Within optB88-vdW//rev-vdW-DF2, Ir(CH2CHCHCH2)Cp adsorbed on Ir(111) precovered with 5.6 NH per nm² (1.61 nm² cell) (remark: the same calculation in rev-vdW-DF2 missed its lab check on clean surfaces; the layer has a lower arrangement that the search missed; the search may have missed a lower arrangement of the layer; it binds differently on the clean surface) is found to have a weakening of adsorption relative to the clean surface (positive if weaker) of 0.01 eV.
CH2OH adsorbed on Mo(321) precovered with 2.4 (Cp) per nm² (1.67 nm² cell) was studied in optB88-vdW//rev-vdW-DF2 (remark: the same calculation in rev-vdW-DF2 missed its lab check on clean surfaces; the layer has a lower arrangement that the search missed; the clean surface's cell may differ in width), where its weakening of adsorption relative to the clean surface (positive if weaker) equals 0.59 eV.
AlH3(N(CH3)3)/Rh(111) precovered with Al at a density of 11.9 nm⁻² (1.01 nm² cell) was studied in RPBE//rev-vdW-DF2 (remark: the same calculation in rev-vdW-DF2 missed its lab check on clean surfaces; it may split as it lands; the search may have missed a lower arrangement of the layer), where its weakening of adsorption relative to the clean surface (positive if weaker) equals 1.94 eV.
Within rev-vdW-DF2, H2O adsorbed on the (0001) surface of ruthenium precovered with 1.3 cod per nm² (1.59 nm² cell, cod: 1,5-cyclooctadiene) (remark: this method missed its lab check on clean surfaces; the clean surface's cell may differ in width) is found to have a weakening of adsorption relative to the clean surface (positive if weaker) of 0.10 eV.